GGA-PBEsol gives In4PAs3 in R3m a lattice constant a of 4.271 Å, a lattice constant c of 41.81 Å, a density of 5.392 g/cm³, a mean distance to the nearest neighbour of 2.602 Å, a shortest distance from In to its first shell of neighbours of 2.552 Å and a longest distance from In to its first shell of neighbours of 2.638 Å.

vdW-DF-C09 predicts that ordered CdS0.75Te0.25 in #156 (-3.6% biaxial strain in the (0001) plane) has an energy relative to the unstrained cell of 19.17 meV/atom and a mean in-plane stress, positive in tension of -3.188 GPa.

r²SCAN gives GeSi2O6 in C2 (-0.5% biaxial strain in the (001) plane) an energy relative to the unstrained cell of 0.346 meV/atom and a mean in-plane stress, positive in tension of -0.407 GPa.

GGA-PBEsol predicts that LaInN2 in #123 has a volume of 15.7 Å³ per atom.

GGA-PBEsol gives TiPt6Si6 in P6/mmm (at 10 GPa) a density of states within about 0.4 eV of the Fermi level of 0.521 states/eV per atom and a spin polarisation near the Fermi level of 3.13 %.

GGA-PBEsol gives Cu2InGaO4 in #164 (-2.4% uniaxial strain along [1-100]) (remark: without LO-TO splitting) a highest zone-center phonon frequency of 727 cm⁻¹.

GGA-PBE gives LiFeC2O6 in R32 (remark: doubtful) a mean electron effective mass of 5.76 electron masses.

r²SCAN gives Cd2HgS3 in #44 a volume of 25.6 Å³ per atom.

HSE06@PBE gives ordered Si0.5Ge0.5 in #187 a calculated smallest direct gap of 0.827 eV.

rVV10 predicts that TaW6 in I4/mmm (+1.5% biaxial strain in the (001) plane) has a density of states within about 0.2 eV of the Fermi level of 0.365 states/eV per atom.

LDA predicts that FeCoMnNi in #47 (+2% uniaxial strain along [100], other dimensions held) has a density of states within about 0.2 eV of the Fermi level of 1.528 states/eV per atom, a mean Fermi velocity of 2.343 10⁵ m/s, a spin polarisation near the Fermi level of 38.26 % and a largest spin moment on one atom of 1.693 μB.

PBE+D3(BJ) gives ordered GaTe0.25Se0.75 in #156 a formation energy of -0.48 eV per atom.

PET-OMat-S (machine-learned potential) predicts that PtRuGeSi in #4 has a formation energy of -0.40 eV per atom.

GGA-PBE gives an atomically thin sheet of NiTa2S4 (on the lattice of LiTa2S4) a calculated band gap of 0.00 eV.

LAK predicts that FeNi3 in #65 (on the lattice of PdNi3) has a net magnetic moment of 1.33 μB per atom. Experiment gives unstrained FeNi3 (Cu3Au type, Pm-3m) a saturation moment per atom of 1.2 μB (0 K, ordered state).

GGA-PBEsol predicts that CuPt-ordered GaAlAs2 in R3m (+1.5% uniaxial strain along [0001]) has a mean electron effective mass of 0.06 electron masses.

GGA-PBE gives Cr in Im-3m (remark: doubtful) a bulk modulus of 260 GPa. In experiments on it, the bulk modulus is 160 GPa (bcc).

GGA-PBE gives wurtzite AlN (+2.4% shear strain between [0001] and [1-100]) a mean distance to the nearest neighbour of 1.898 Å, a shortest distance from N to its first shell of neighbours of 1.896 Å and a longest distance from N to its first shell of neighbours of 1.914 Å.

MACE-MPA-0 (machine-learned potential) predicts that Cd2SnCuO4 in #99 (remark: doubtful: it relaxed to a cell whose proportions differ from the given one's by over 8%) has a formation energy of -0.96 eV per atom.

GFN1-xTB (tight binding) gives SnSi7 in R3 (-3% biaxial strain in the (11-20) plane) a calculated band gap of 0.00 eV.

GGA-PBEsol predicts that LaYO3 in #156 (-1% uniaxial strain along [0001]) (remark: doubtful) has a mean electron effective mass of 1.88 electron masses.

SevenNet-0 (machine-learned potential) gives V4CN3 in Cmmm (remark: doubtful: it relaxed to a cell whose proportions differ from the given one's by over 8%) a volume of 9.0 Å³ per atom.

GGA-PBE gives ordered W0.5Mo0.5C in #25 (+1.12% shear strain between [100] and [010]) a density of states within about 0.2 eV of the Fermi level of 0.186 states/eV per atom and a mean Fermi velocity of 5.052 10⁵ m/s.

GGA-PBEsol gives Mn3Si in #221 a bulk modulus of 235 GPa.

GGA-PBEsol gives SnGeSi10 in Cm (+1.2% biaxial strain in the (001) plane) a longest distance from Si to its first shell of neighbours of 2.559 Å and a strain normal to the (001) plane of -0.585 %.

PET-OMat-S (machine-learned potential) predicts that Sn2Ge3Si3 in Cm has a bulk modulus of 57 GPa.

LDA predicts that ZrGeO4 in I-4m2 (+4.5% biaxial strain in the (110) plane, other dimensions held) has a mean distance to the nearest neighbour of 1.978 Å, a shortest distance from Zr to its first shell of neighbours of 2.068 Å and a longest distance from Zr to its first shell of neighbours of 2.203 Å.

LDA predicts that Al2S3 in #164 has a volume of 17.8 Å³ per atom.

GGA-PBEsol predicts that Mg2SnSiO6 in R3 has a bulk modulus of 166 GPa.

SCAN predicts that Pt6PbSi2 in P-6 (on the lattice of Pt6GeSi2) has a density of states within about 0.2 eV of the Fermi level of 0.163 states/eV per atom.

GW (G0W0@PBEsol) gives rock-salt MgSe a calculated band gap of 3.00 eV. In experiments on MgSe (zincblende, F-43m), the band gap is 4.0 eV.

SevenNet-0 (machine-learned potential) gives PtNiGe3 in #156 a lowest optical phonon at the zone centre (negative if imaginary) of 30.97 cm⁻¹.